Computed values

crystal & case & functional & mixing enthalpy ΔH_mix with respect to Al2TeSe and Ga2TeSe in the same 2D structure [meV/atom] \\
\hline
Al3GaTe2Se2 & nanosheet & GGA-PBEsol & 9.738 \\